{"formula": "tetragonal ordered CdGe0.5Si0.5P2", "sg": "I-4, no. 82", "xc": "r2SCAN meta-GGA", "theoretical density [g/cm3]": 4.28, "decomposition energy ΔEd (compound minus competing phases) [meV/atom]": -1, "cohesive energy per atom [eV per atom]": 3.26}
{"formula": "orthorhombic ZrMoSi", "sg": "Pnma, no. 62", "xc": "r2SCAN meta-GGA", "electrical resistivity due to phonon scattering at 300 K in the direction of highest conductivity (r²SCAN plus any spin-orbit coupling correction) [μΩ·cm]": 32.86}
{"formula": "zircon-type yttrium orthovanadate", "case": "temperature: 900, bands: hse06, carriers: electrons, doping: 19", "xc": "derived from AMSET without the carriers' screening of phonons (r²SCAN's bands fitted to HSE06's, with spin-orbit coupling), and from the phonons' Boltzmann equation (r²SCAN)", "dimensionless figure of merit at 900 K, optimised over electron concentration, with the phonon thermal conductivity scaled from 300 K": 0.066}
{"formula": "HfNbC2", "sg": "R-3m", "xc": "Meep, on r²SCAN", "polarization extinction ratio (PER) of the wire grid at 365 nm [dB]": 30.3, "optical transmission through the wire-grid polarizer (WGP) at 365 nm [%]": 65}
{"formula": "orthorhombic YHfNi", "sg": "Cmcm, no. 63", "xc": "r²SCAN+rVV10", "net spin moment [μB per atom]": 0.00}
{"formula": "MgHgSi2P4", "sg": "I-4", "xc": "HSE06 hybrid DFT", "mean atomic volume [Å³ per atom]": 20.9}
{"formula": "HfTa5Mo6", "sg": "Immm", "xc": "r²SCAN+rVV10", "shear modulus μ [GPa]": 66, "Young's modulus (Y) [GPa]": 181}
{"formula": "monoclinic CaSe3O8", "sg": "C2/c, no. 15", "xc": "HSE06 hybrid DFT", "net spin moment [μB per atom]": 0.00}
{"formula": "hexagonal CaAgSn", "sg": "P-6m2, no. 187", "xc": "DFT (PBEsol)", "resistivity × mean free path (ρλ) [10⁻¹⁶ Ω m²]": 33.1, "minimum ρλ over the transport axes [10⁻¹⁶ Ω m²]": 28.3, "resistivity–mean free path product along the least favorable axis [10⁻¹⁶ Ω m²]": 50.5, "degree of current spin polarization (negative when minority-spin dominated) [%]": 0.00}
{"formula": "orthorhombic K2SeS2", "sg": "Cmc21, no. 36", "xc": "r²SCAN, of the electrons alone, at long wavelengths", "birefringence": 0.581, "index of refraction": 2.138}
{"formula": "tetragonal In2GeTe", "sg": "I-42d, no. 122", "xc": "DFT (PBEsol)", "mean atomic volume [Å³ per atom]": 32.3}
{"formula": "breyite (calcium metasilicate)", "sg": "P-1, no. 2", "xc": "r2SCAN meta-GGA", "r2SCAN Boltzmann-transport lattice thermal conductivity κl along the best-conducting direction at 300 K [W/m·K]": 3.69}
{"formula": "monoclinic Zr8C3O2", "sg": "C2/m, no. 12", "xc": "phonons alone in r²SCAN, at 300 K", "electronic mean free path ℓ at T = 300 K from r²SCAN, with any spin–orbit coupling correction included [nm]": 2.9, "intrinsic (phonon-limited) resistivity ρ at 300 K [μΩ·cm]": 91.08}
{"formula": "Ba2Zn2Sb2O", "sg": "P63/mmc", "case": "temperature: 600, bands: hse06, carriers: holes, doping: 19", "xc": "strained cells' stresses (r²SCAN)", "longitudinal elastic modulus (AMSET input) [GPa]": 94}
{"formula": "orthorhombic NaCuZrSe3", "sg": "Pnma, no. 62", "xc": "r2SCAN meta-GGA", "ion-clamped dielectric constant (r²SCAN)": 8.11}
{"formula": "(110)-oriented cubic ScZrOs2 surface", "sg": "Fm-3m, no. 225", "xc": "r2SCAN meta-GGA", "surface energy σ [J/m2]": 2.53}
{"formula": "tetragonal hafnium silicon telluride", "sg": "P4/nmm, no. 129", "xc": "Ziman's formula (on r²SCAN's electron-phonon coupling, with PBEsol's spin-orbit correction)", "d ln ρe-ph/dT at T = 300 K (r2SCAN, SOC-corrected where applicable) [% per K]": 0.396}
{"formula": "(01-11)-oriented trigonal Lu2UO6 surface", "sg": "P321, no. 150", "xc": "r2SCAN meta-GGA", "surface energy σ [J/m2]": 1.09}
{"formula": "(21-31)-oriented trigonal Ti2SnO6 surface", "sg": "P-31m, no. 162", "xc": "r2SCAN meta-GGA", "surface energy σ [J/m2]": 1.13}
{"formula": "orthorhombic Sc4AsS2", "sg": "Cmcm, no. 63", "xc": "r²SCAN, for the best-conducting or the mean polarisation", "remark": "above a zero of ε1 at 0.25 eV that is too damped to count", "ħω_p of the lowest plasmon (most conductive polarisation or polarisation average) [eV]": 18.30}
{"formula": "monoclinic Ti2Nb5Mo4", "sg": "C2/m, no. 12", "xc": "r2SCAN meta-GGA", "formation enthalpy [eV per atom]": -0.07}
{"formula": "orthorhombic Ti3ZnB4", "sg": "Pmmm, no. 47", "xc": "r²SCAN, from the Fermi surface", "average plasma frequency [eV]": 2.85}
{"formula": "orthorhombic HfNiAu", "sg": "Pnma, no. 62", "xc": "r2SCAN meta-GGA", "theoretical density [g/cm3]": 14.81, "decomposition energy ΔEd (compound minus competing phases) [meV/atom]": 85, "cohesive energy per atom [eV per atom]": 5.30, "DOS at EF [per eV per atom]": 0.49}
{"formula": "cubic Y3Te3S", "sg": "I4132, no. 214", "xc": "r2SCAN meta-GGA", "average interband ε2 from 800 to 2500 nm": 5.0, "average 700–1350 nm optical absorption per particle volume for a small spherical nanoparticle in water [μm² per μm³]": 8.7, "average 400–700 nm optical absorption per particle volume for a small spherical nanoparticle in water [μm² per μm³]": 11.8}
{"formula": "Be2SnGeP4", "sg": "I-4", "xc": "HSE06 hybrid DFT", "computed direct gap Eg^dir [eV]": 1.85}
{"formula": "tetragonal Ba3Ta2O8", "sg": "I41/a, no. 88", "xc": "r2SCAN meta-GGA", "theoretical density [g/cm3]": 7.23, "decomposition energy ΔEd (compound minus competing phases) [meV/atom]": 121, "cohesive energy per atom [eV per atom]": 6.60}
{"formula": "orthorhombic MnVO4", "sg": "Pnma, no. 62", "case": "temperature: 300", "xc": "r²SCAN+U", "4-phonon to total scattering rate ratio τ_4ph⁻¹/τ_tot⁻¹ for heat-carrying modes (phonon BTE, r2SCAN+U, 300 K) [%]": 4.9, "r2SCAN+U BTE phonon MFP at 50% thermal conductivity accumulation at 300 K [nm]": 18.8}
{"formula": "Pr2NdSi2", "sg": "P4/mbm", "xc": "r²SCAN, for the best-conducting or the mean polarisation", "remark": "above a zero of ε1 at 0.43 eV that is too damped to count", "ħω_p of the lowest plasmon (most conductive polarisation or polarisation average) [eV]": 13.55}
{"formula": "monoclinic Al4TiO8", "sg": "C2/m, no. 12", "xc": "HSE06 hybrid DFT", "computed band gap [eV]": 4.26}
{"formula": "(110)-oriented tetragonal Ta5Mn3 surface", "sg": "P4/mmm, no. 123", "case": "NSP calculation", "xc": "r2SCAN meta-GGA", "surface energy σ [J/m2]": 3.08}
{"formula": "Zr2InC MAX phase", "xc": "r2SCAN meta-GGA", "mean atomic volume [Å³ per atom]": 18.4}
{"formula": "tetragonal Ga2SnTe", "sg": "I-42d, no. 122", "xc": "r2SCAN meta-GGA", "Debye sound velocity [km s⁻¹]": 2.45, "maximum sound velocity over all directions [km s⁻¹]": 4.08, "lowest elastic wave velocity along any direction [km s⁻¹]": 1.79, "polycrystalline acoustic impedance [MRayl]": 20.6, "Cahill minimum thermal conductivity κ_min at 300 K [W/m·K]": 0.46}